DFT results

PET-OMat-S (machine-learned potential) run on tetragonal Mg₄Pt₃In (space group P4/mmm, No. 123) finished: frequency of the lowest Γ-point optical mode (negative values denote imaginary frequencies) = 56.21 cm⁻¹
SevenNet-l3i5 (machine-learned potential) run on orthorhombic Sc₃Hf₂TaRu₆ (space group Cmmm, No. 65) finished: frequency of the lowest Γ-point optical mode (negative values denote imaginary frequencies) = 76.11 cm⁻¹
SevenNet-l3i5+D3(BJ) (machine-learned potential) run on cubic C₄H₁₂Br₄FeP (space group F4̄3m, No. 216), +2% biaxial strain in the (001) plane, other dimensions held finished: frequency of the lowest Γ-point optical mode (negative values denote imaginary frequencies) = 36.24 cm⁻¹
PET-OMAD-S (machine-learned potential) run on NbRuIrCu (space group Pmmm) finished: frequency of the lowest Γ-point optical mode (negative values denote imaginary frequencies) = 123.1 cm⁻¹